We ran rev-vdW-DF2 on the band of the Ge-H stretch of GeH2 bonded to two Si (the higher in wavenumber of 2 such; one mode per cell) at the reacting site before the step Cl* + H* → HCl(g) (with one atom from each of two neighbouring top atoms that aren't dimerised (GeH-Cl and GeH-H); each site atom also has an outer H) on (2×1) Si(001) with H termination everywhere else (supercell cross-section 2.4 nm²) and found that its mean length of the stretching bonds is 1.539 Å.
We ran rev-vdW-DF2 on the band of the O-H stretch of OH bonded to Hf and Si (one mode per cell) at the reacting site after the step O-HfCl3* + H2O → O-HfCl2(OH)* + HCl (earlier: HfCl4 binds at O-H and loses Cl as HCl) on OH-terminated α-cristobalite SiO<sub>2</sub>(101) with 4.9 single Si-OH groups per nm² (supercell cross-section 1.6 nm²) (remark: the product may have lower forms) and found that its mean length of the stretching bonds is 0.979 Å.